{"compound": "amorphous In-Zn oxide (In:Zn = 2:1)", "system": "O atom (bonded to 1 In and 3 Zn; to 2 In and 2 Zn without the defect; 2.72 Å from the defect) at an O vacancy holding two H (charge +2; as one H on metal and a hydroxyl; the missing O was bonded to 1 In and 2 Zn; nearest metals Zn at 1.7 Å, In at 2.1 Å, Zn at 2.5 Å, In at 3.4 Å and In at 3.5 Å)", "method": "HSE06 on r2SCAN geometries", "remark": "such values missed their lab check; a learned potential made the glass", "oxygen-17 quadrupolar coupling C_Q [MHz]": -2.03}